Crystal & Method & Remark & Result \\
\hline
amorphous Zr0.54Ni0.46 alloy & r2SCAN & a learned potential made the glass & isochoric specific heat capacity from harmonic phonons at 100 K 0.224 J/(g K); isochoric specific heat capacity from harmonic phonons at 150 K 0.273 J/(g K); isochoric specific heat capacity from harmonic phonons at 200 K 0.294 J/(g K); isochoric specific heat capacity from harmonic phonons at 250 K 0.305 J/(g K); isochoric specific heat capacity from harmonic phonons at room temperature 0.312 J/(g K); isochoric specific heat capacity from harmonic phonons at 400 K 0.318 J/(g K) \\
amorphous silicon zirconium oxynitride (Zr/(Si+Zr) = 0.06, N/(N+O) = 0.93) & r2SCAN+rVV10 & a learned potential made the glass & isochoric specific heat capacity from harmonic phonons at 500 K 0.891 J/(g K); isochoric specific heat capacity from harmonic phonons at 600 K 0.956 J/(g K) \\
amorphous Zr51Si29N20 & r2SCAN & a learned potential made the glass & isochoric specific heat capacity from harmonic phonons at 500 K 0.410 J/(g K); isochoric specific heat capacity from harmonic phonons at 600 K 0.417 J/(g K) \\
a-Hf0.82Mg0.1La0.08O1.86 & r2SCAN+rVV10 & a learned potential made the glass & isochoric specific heat capacity from harmonic phonons at 500 K 0.337 J/(g K); isochoric specific heat capacity from harmonic phonons at 600 K 0.348 J/(g K) \\
amorphous Si86Ca14 oxynitride with 25% N & r2SCAN+rVV10 & a learned potential made the glass & isochoric specific heat capacity from harmonic phonons at 100 K 0.244 J/(g K); isochoric specific heat capacity from harmonic phonons at 150 K 0.394 J/(g K); isochoric specific heat capacity from harmonic phonons at 200 K 0.521 J/(g K); isochoric specific heat capacity from harmonic phonons at 250 K 0.628 J/(g K); isochoric specific heat capacity from harmonic phonons at room temperature 0.718 J/(g K); isochoric specific heat capacity from harmonic phonons at 400 K 0.854 J/(g K) \\
amorphous Fe58Nb20Cr11Sc11 & r2SCAN & a learned potential made the glass & isochoric specific heat capacity from harmonic phonons at 100 K 0.241 J/(g K); isochoric specific heat capacity from harmonic phonons at 150 K 0.314 J/(g K); isochoric specific heat capacity from harmonic phonons at 200 K 0.349 J/(g K); isochoric specific heat capacity from harmonic phonons at 250 K 0.368 J/(g K); isochoric specific heat capacity from harmonic phonons at room temperature 0.379 J/(g K); isochoric specific heat capacity from harmonic phonons at 400 K 0.391 J/(g K) \\
a-Sn0.46Ga0.34In0.2Ox & r2SCAN+rVV10 & a learned potential made the glass & isochoric specific heat capacity from harmonic phonons at 100 K 0.167 J/(g K); isochoric specific heat capacity from harmonic phonons at 150 K 0.250 J/(g K); isochoric specific heat capacity from harmonic phonons at 200 K 0.314 J/(g K); isochoric specific heat capacity from harmonic phonons at 250 K 0.363 J/(g K); isochoric specific heat capacity from harmonic phonons at room temperature 0.399 J/(g K); isochoric specific heat capacity from harmonic phonons at 400 K 0.445 J/(g K) \\
amorphous Co0.61Ga0.2Zr0.19 alloy & r2SCAN & a learned potential made the glass & isochoric specific heat capacity from harmonic phonons at 100 K 0.231 J/(g K); isochoric specific heat capacity from harmonic phonons at 150 K 0.293 J/(g K); isochoric specific heat capacity from harmonic phonons at 200 K 0.323 J/(g K); isochoric specific heat capacity from harmonic phonons at 250 K 0.338 J/(g K); isochoric specific heat capacity from harmonic phonons at room temperature 0.347 J/(g K); isochoric specific heat capacity from harmonic phonons at 400 K 0.357 J/(g K) \\
a-Li2O–GeO2 (30 mol% Li2O, 70 mol% GeO2) & r2SCAN+rVV10 & a learned potential made the glass & isochoric specific heat capacity from harmonic phonons at 500 K 0.789 J/(g K); isochoric specific heat capacity from harmonic phonons at 600 K 0.822 J/(g K) \\
amorphous silicon aluminum oxynitride (Al/(Si+Al) = 0.27, N/(N+O) = 0.62) & r2SCAN+rVV10 & a learned potential made the glass & isochoric specific heat capacity from harmonic phonons at 100 K 0.192 J/(g K); isochoric specific heat capacity from harmonic phonons at 150 K 0.348 J/(g K); isochoric specific heat capacity from harmonic phonons at 200 K 0.491 J/(g K); isochoric specific heat capacity from harmonic phonons at 250 K 0.614 J/(g K); isochoric specific heat capacity from harmonic phonons at room temperature 0.717 J/(g K); isochoric specific heat capacity from harmonic phonons at 400 K 0.870 J/(g K) \\
amorphous Fe0.66Hf0.16B0.18 alloy & r2SCAN & a learned potential made the glass & isochoric specific heat capacity from harmonic phonons at 100 K 0.182 J/(g K); isochoric specific heat capacity from harmonic phonons at 150 K 0.246 J/(g K); isochoric specific heat capacity from harmonic phonons at 200 K 0.284 J/(g K); isochoric specific heat capacity from harmonic phonons at 250 K 0.308 J/(g K); isochoric specific heat capacity from harmonic phonons at room temperature 0.323 J/(g K); isochoric specific heat capacity from harmonic phonons at 400 K 0.342 J/(g K) \\
amorphous Sb31Te69 & r2SCAN+rVV10 & a learned potential made the glass & isochoric specific heat capacity from harmonic phonons at 500 K 0.197 J/(g K); isochoric specific heat capacity from harmonic phonons at 600 K 0.197 J/(g K) \\